compound; symmetry; theory; magnetic moment [μ_B/atom]
W₂SiO₆; No. 164; DFT (r2SCAN); 0.00
NbV₂Mn₆; No. 69; DFT (r2SCAN); 0.00